Computed values

Q: What does TPSSh give for 2H-barium nickel trioxide (space group P6_3/mmc) (+1% biaxial strain in the (11-20) plane)?
A: The calculated smallest direct gap is 2.619 eV.

Task: estimate the DFT (PBEsol) result for Ti2PtAl3 (space group P6_3/mmc).
Answer: lattice constant a 5.142 Å, lattice constant c 8.062 Å, density 6.688 g/cm³, mean distance to the nearest neighbour 2.637 Å, shortest distance from Pt to its first shell of neighbours 2.525 Å and longest distance from Pt to its first shell of neighbours 2.525 Å